DFT results

| Formula | Case | Theory | Remark | Stable charge with the Fermi level at the VBM of 4H-SiC [e] | Stable charge with the Fermi level at the CBM of 4H-SiC [e] |
|---|---|---|---|---|---|
| O on C's site near the interface of nitrided SiO2 on the polar faces of 4H-SiC | 6.8 Å into the 4H-SiC from interface 1, the Si face, (0001), of 4H-SiC against nitrided SiO2 | r2SCAN meta-GGA | one site in one model; shallow levels aren't counted | 2 | 0.00 |